{"compound": "the reaction Al(N(CH3)2)Cl2* → Al(N(CH3)2)Cl* + Cl* on Al/Cu-terminated θ-CuAl2(101)", "method": "rev-vdW-DF2", "length of the breaking Al-Cl bond in the transition state [angstrom]": 3.03, "abs(ν_imag) at the TS, rigid slab [1/cm]": 81, "net Bader charge of the adsorbate at the transition state [e]": -0.90, "ΔZPE‡ (forward) [eV]": -0.01}
{"compound": "transfer of one chlorine atom from Al(CH3)2Cl* to the surface, leaving Al(CH3)2*, on Al/Ni-terminated NiAl(110) with Ni preadsorbed at an areal density of 22.4 nm⁻²", "system": "0.94 nm² surface supercell", "method": "rev-vdW-DF2", "remark": "the surface itself rearranges; the layer rearranges into a higher form than its reference, and a lower one may exist", "length of the breaking Al-Cl bond in the transition state [angstrom]": 2.62, "abs(ν_imag) at the TS, rigid slab [1/cm]": 79, "net Bader charge of the adsorbate at the transition state [e]": 0.37, "ΔZPE‡ (forward) [eV]": 0.00}